Within r2SCAN ΔSCF on r2SCAN+rVV10 geometries, a surface Ru atom (bonded to O and 9 Ru, and to Zn of the adsorbate; 1.1 Å below the adsorbate-free surface's top heavy atom; one of 3 alike) beside reacted ZnMe2 (split into CH3Zn (on Ru) and CH3 (on Ru)) on Ru(0001), with a quarter layer of O in hcp hollows (2×2) (coverage 0.99 per nm²) (remark: its lab check passed, but had no case like this; other products may be lower) is found to have a Ru 3d5/2 binding energy (referenced to the Fermi level, calibrated to one measured line) of 280.00 eV, a Ru 3d5/2 core-level shift with respect to the substrate line of 0.01 eV, a Ru 3d5/2 CLS in the initial-state approximation, relative to the substrate peak of 0.08 eV and a Ru 3d5/2 core-level shift from the substrate line (final-state part only) of -0.07 eV.